Calculated properties

With vdW-DF-cx, we obtain for PdNiSn$_{2}$ in No. 123 (remark: doubtful: it includes the strain energy of another functional's geometry) a formation energy from the elements of -0.24 eV/atom. With MS1, we obtain for NbRuSi in No. 187 (biaxially strained by +3% in the (10$\bar{1}$0) plane, cell otherwise fixed) an electronic DOS in a window of about ±0.2 eV centered on the Fermi energy of 0.531 states/eV per atom, an avg. Fermi velocity v$_{F}$ of 5.289 10⁵ m/s, an energy relative to the unstrained structure of 39.32 meV per atom and an average in-plane normal stress (+ tensile, − compressive) of 13.62 GPa. Calculations on Ag$_{2}$Ru$_{5}$ in No. 139 with DFT-PBEsol yield a lowest Γ-point phonon frequency excluding acoustic modes (imaginary reported as negative) of 74.17 cm^-1. With r²SCAN+SOC, we obtain for Mg$_{3}$Sc$_{2}$Os in No. 123 an average volume per atom of 21.0 Å³ per atom. Calculations on Ba2MgO2Cl2 in C2/m with DFT-r2SCAN yield a m$_{h}$* (harmonic average over directions) of 2.355 m_0. Calculations on Ba2SnPbO6 in Fm-3m with r²SCAN+D3(BJ) (remark: doubtful: it includes the strain energy of another functional's geometry) yield a mixing energy relative to BaSnO$_{3}$ and BaPbO$_{3}$ in the Pm$\bar{3}$m structure of 1.942 meV per atom. Calculations on In$_{4}$PAsSb$_{2}$ in No. 160 (1.5 GPa) with DFT-r2SCAN yield a relative volume change of -2.725 %. Calculations on HfNbNiSi3 in Amm2 with DFT (LDA) yield an electronic DOS in a window of about ±0.2 eV centered on the Fermi energy of 0.479 states/eV per atom. Calculations on K$_{2}$ScSbS$_{4}$ in No. 10 with DFT-PBEsol yield an average volume per atom of 23.8 Å³ per atom. Calculations on ordered W$_{3}$Ge$_{0.5}$Si$_{0.5}$ in No. 200 with SevenNet-0 (machine-learned potential) (remark: without LO-TO splitting) yield a highest phonon wavenumber at q = 0 (without LO–TO splitting) of 210 cm^-1. With DFT-PBEsol, we obtain for Ta2CoAl3 in R-3m (remark: without LO-TO splitting) a highest phonon wavenumber at q = 0 (without LO–TO splitting) of 552 cm^-1. With DFT-PBEsol, we obtain for InCdVBr$_{6}$ in No. 149 a lowest Γ-point phonon frequency excluding acoustic modes (imaginary reported as negative) of 24.44 cm^-1. Calculations on pyrochlore Lu$_{2}$V$_{2}$O$_{7}$ in No. 227 (under uniaxial strain of -2.4% in the [110] direction) with DFT-HSE06 (remark: doubtful) yield a calculated band gap of 2.01 eV. With DFT-r2SCAN, we obtain for Ba$_{2}$Al$_{3}$Ge in No. 187 a c-axis resistivity scaling figure of merit (ρ$_{0λ}$) of 130.0 10⁻¹⁶ Ω m². Calculations on ZrNbRu in No. 107 with DFT-HSE06 (remark: without LO-TO splitting) yield a highest phonon wavenumber at q = 0 (without LO–TO splitting) of 275 cm^-1. With GAM, we obtain for Hg2Cd4SeTe5 in P3m1 a calculated band gap of 0.00 eV. Calculations on KSrSb in No. 194 with DFT-r2SCAN yield a lowest Γ-point phonon frequency excluding acoustic modes (imaginary reported as negative) of 71.62 cm^-1, an average lattice thermal conductivity at 300 K of 1.589 W m-1 K-1, a basal-plane (⊥ c) lattice thermal conductivity at T = 300 K of 1.594 W m-1 K-1, a lattice thermal conductivity κ$_{L}$ along c at 300 K of 1.577 W m-1 K-1 and an orientation-averaged phonon thermal conductivity at 300 K for isotopically pure material of 1.596 W m-1 K-1. With r²SCAN+D3(BJ), we obtain for CdTa2O6 in C2/m an ε(0) of 14.0. With DFT-r2SCAN, we obtain for Cs3RbSe2 in P-4m2 a m$_{h}$* (harmonic average over directions) of 2.145 m_0. Calculations on Hg$_{7}$S$_{2}$Se$_{3}$Te$_{2}$ in No. 160 with r²SCAN+rVV10 yield an average volume per atom of 29.6 Å³ per atom. With DFT-r2SCAN, we obtain for Mo$_{3}$TiC$_{2}$Sn$_{2}$ in No. 156 (in the Nb$_{3}$TiC$_{2}$Sn$_{2}$ lattice) a resistivity ρ at 300 K of 51.1 μΩ cm. With DFT-PBEsol, we obtain for ordered Ga$_{0.5}$Al$_{0.5}$N in No. 129 (-0.8% equibiaxial strain in (001)) an average volume per atom of 8.8 Å³ per atom. Calculations on BaHfBi2 in R-3m (-2% biaxial strain in the (0001) plane) with DFT-r2SCAN yield an a of 4.368 Å, a unit-cell edge length c of 24.32 Å, a density ρ of 9.098 g/cm3, a mean nearest-neighbour (NN) spacing of 3.130 Å, a shortest Ba–neighbor distance in the first coordination shell of 3.488 Å and a longest center-to-vertex distance in the Ba coordination polyhedron of 3.488 Å. With DFT (LDA), we obtain for CuPN$_{2}$ in No. 122 a calculated band gap of 1.85 eV. Calculations on InGa$_{2}$AlP$_{4}$ in No. 25 with PET-MAD-S 1.6 (machine-learned potential) yield a formation energy from the elements of -0.52 eV/atom. With DFT-HSE06, we obtain for YZn$_{2}$Ge in No. 123 (+1.6% equibiaxial strain in (001)) a calculated band gap of 0.00 eV. With SOGGA, we obtain for Zr8Pt2AgAu in I4/mmm an average volume per atom of 19.9 Å³ per atom. Calculations on Cs$_{2}$Pb$_{2}$Br$_{3}$Cl$_{3}$ in No. 8 with vdW-DF-cx yield an electron band mass of 0.68 m_0. Calculations on Sr$_{2}$PtPd$_{3}$ in No. 166 (-0.8% equibiaxial strain in (10$\bar{1}$0)) with DFT-r2SCAN yield a unit-cell edge length c of 13.44 Å, a density ρ of 9.569 g/cm3, a mean nearest-neighbour (NN) spacing of 2.905 Å, a shortest Sr–neighbor distance in the first coordination shell of 3.207 Å, a longest center-to-vertex distance in the Sr coordination polyhedron of 3.398 Å and an ε$_{⊥}$ (normal to the (10$\bar{1}$0) plane) of 0.787 %. With DFT-HSE06, we obtain for Hg$_{2}$Ge$_{2}$P$_{3}$As in No. 5 a calculated minimum vertical band gap of 0.496 eV. Calculations on LaNi$_{2}$Ga in No. 166 with DFT-r2SCAN yield an e-ph resistivity at 300 K (I ∥ ab) of 19.81 μΩ cm, a c-axis ρ$_{e}$-ph at 300 K of 47.61 μΩ cm, an electron-phonon coupling strength λ of 0.529 and a mean free path l$_{e}$ of conduction electrons at 300 K of 4.754 nm. Calculations on Cd$_{3}$Hg$_{2}$S$_{4}$Te in No. 44 (biaxially strained by +3% in the (100) plane, cell otherwise fixed) with Stillinger-Weber (force field) (remark: without LO-TO splitting) yield a highest phonon wavenumber at q = 0 (without LO–TO splitting) of 353 cm^-1.